First-principles data

crystal & space group & case & theory & remark & result \\
\hline
3C-SiC & F-43m & Br substituting for C, 6.25% Br & CAM-B3LYP & doubtful: the moment doesn't fit the electron count, so bands are partly filled on this k-mesh & calculated gap between filled and empty levels 0.000 eV; net spin moment of the cell 0.750 μB; largest spin moment on one atom 0.019 μB \\
monoclinic Y$_{2}$C$_{3}$N$_{6}$ & C2/m, #12 & Ru$_\text{Y}$, 1/6 substitution & AM05 & - & calculated gap between filled and empty levels 0.000 eV \\
TiO$_{2}$(B) & C2/m, #12 & Bi$_\text{Ti}$ (5-fold site), 1/12 substitution & PBEsol+U & - & calculated gap between filled and empty levels 0.123 eV \\
orthorhombic GeSi$_{2}$ & Pmna, #53 & Ge$_\text{i}^{0}$, periodic cell with 24 atoms & WC & - & calculated gap between filled and empty levels 0.000 eV \\
monoclinic SnNiCu$_{2}$O$_{4}$ & P2/m, #10 & Co$_\text{Cu}$ (site 2 of 2), 6.25% Co-doped & WC & - & calculated gap between filled and empty levels 0.200 eV \\
RuSbP & Pmn21 & - & LDA & - & calculated gap between filled and empty levels 0.122 eV \\
Rb2CrH5 & P4/mmm & Cd substituting for Cr, 1 in 4 & LDA & not the ground state & calculated gap between filled and empty levels 0.346 eV \\
monoclinic AlGa$_{2}$InAs$_{4}$ & Pm, #6 & In$_\text{Ga}^{0}$ (site 1 of 2), periodic cell with 32 atoms & LDA & - & calculated gap between filled and empty levels 0.133 eV \\